Calculated properties

CsNaV2O6 [I4/mmm] was studied in r²SCAN, where its volume per atom equals 18.6 Å³ per atom.

Pa2Mo3Al [P63/mmc] was studied in GGA-PBE, where its volume per atom equals 19.2 Å³ per atom.

Within PBEsol+DMFT at 600 K with a fixed double counting, VReMn [#107] (double counting: fixed, kelvin: 600) is found to have a minimum of the magnetic-ion character at the VBM and at the CBM (DMFT, 0 if gapless or if the gap is set by a wide band) of 0.0 %.

SmNiZn [#189] was studied in GGA-PBE, where its volume per atom equals 18.8 Å³ per atom.

Within r²SCAN+U, AgFe2OF5 [#44] is found to have an enthalpy of formation of -2.12 eV/atom.

Within r²SCAN+rVV10, NaLiBe2N2 [#4] is found to have a compression modulus of 79 GPa.

CeCdF6 [P21/m] (no spin) was studied in r²SCAN, where its volume per atom equals 12.8 Å³ per atom.

Within HSE, HfZr2I6 [P21/m] is found to have a computed bandgap of 0.75 eV.